Simulation summary

[PET-OMAD-S (machine-learned potential)] InPd₅ (R32, rhombohedral), neutral point defect V_Pd (next to 3 In and 9 Pd), 24-atom simulation cell, Pd-rich chemical potentials: energy of formation = 1.08 eV
[r2SCAN+D3(BJ)-ATM] Mo₃S₈Ti (Pmm2, orthorhombic), neutral point defect Oᵢ, relative to the pure elements, supercell of 24 atoms: energy of formation = -0.27 eV
[PET-OMat-S (machine-learned potential)] AlGa₃N₄ (Pmm2, orthorhombic), neutral point defect Ga_Al, relative to the pure elements, supercell of 32 atoms: energy of formation = 1.86 eV
[HSE06] Mo₅TaW (I4mm, tetragonal), neutral point defect V_Mo (site 5 of 5), relative to the pure elements, supercell of 35 atoms (remark: doubtful: it includes the strain energy of another functional's geometry): energy of formation = 4.24 eV
[WC] PtY₃Zn₂ (P3̄m1, trigonal), neutral point defect Hᵢ, relative to the pure elements, supercell of 36 atoms (remark: doubtful: it includes the strain energy of another functional's geometry): energy of formation = -0.43 eV
[PBEsol] AuCa (Cmcm, orthorhombic), neutral point defect V_Ca, 24-atom simulation cell, Au-rich chemical potentials: energy of formation = 0.93 eV
[PET-MAD-S 1.6 (machine-learned potential)] Cd5SeTe4 (I-4m2), neutral Se-on-Te antisite (site 2 of 2), 30-atom cell, from the pure elements: energy of formation = -0.31 eV
[MACE-MPA-0 (machine-learned potential)] MnPd14Ga (P4/mmm), neutral Mn-on-Pd antisite (site 3 of 5), 32-atom cell, from the pure elements: energy of formation = -0.92 eV
[vdW-DF2] Al₆GaP₇ (R3, rhombohedral), neutral point defect V_Al (site 2 of 2), relative to the pure elements, supercell of 28 atoms: energy of formation = 5.01 eV
[WC] CaCO3 (P-1), neutral C interstitial, 30-atom cell, from the pure elements (remark: doubtful: it includes the strain energy of another functional's geometry): energy of formation = 4.07 eV
[SevenNet-0 (machine-learned potential)] Ag₂Au₅ (P1̄, triclinic), neutral point defect Au_Ag, 28-atom simulation cell, Ag-rich chemical potentials: energy of formation = 0.18 eV
[PBEsol] GaHfPdRu (I4̄m2, tetragonal), neutral point defect Ga_Pd, relative to the pure elements, supercell of 32 atoms: energy of formation = 1.73 eV
[PET-MAD-S 1.6 (machine-learned potential)] FNa₃Po (Pm3̄m, cubic), neutral point defect V_Na, relative to the pure elements, supercell of 40 atoms: energy of formation = 1.25 eV
[PET-MAD-S 1.6 (machine-learned potential)] Pt₅Si₂Y₂ (P4/mmm, tetragonal), neutral point defect V_Si, relative to the pure elements, supercell of 36 atoms: energy of formation = 2.22 eV
[HSE06] Bi₂Mg (C2/m, monoclinic), neutral point defect Bi_Mg, 36-atom simulation cell, Bi-rich chemical potentials (remark: doubtful: it includes the strain energy of another functional's geometry): energy of formation = 0.61 eV
[PBEsol] rhombohedral perovskite CuLaO₃, neutral point defect La_Cu, relative to the pure elements, supercell of 40 atoms: energy of formation = -2.96 eV